Simulation summary

low-cristobalite SiO$_2$(101) carrying 4.9 single (Q³) SiOH groups per 100 Å², reaction O-ZrI3* + NH3 → O-ZrI2(NH2)* + HI (co-reactant's ligand exchange; following O-H* + ZrI4 → O-ZrI3* + HI; the grafted Zr is bonded to one O and one OH of the surface), lateral cell size 1.63 nm² by HSE06-D3(BJ)//r2SCAN+rVV10 -> calculated thin-slab band gap including surface states before the reaction 3.68 eV, energy of the slab's highest occupied state with respect to vacuum prior to reaction -7.29 eV, slab LUMO energy relative to vacuum before the reaction step -3.61 eV, calculated gap between the highest occupied and lowest unoccupied levels of the thin slab at the transition state (surface states included) 3.91 eV, calculated HOMO–LUMO gap of the thin slab after reaction (including surface states, any gaseous by-product removed) 4.23 eV, highest occupied level of the slab relative to the vacuum level after the reaction and removal of any gaseous product -7.33 eV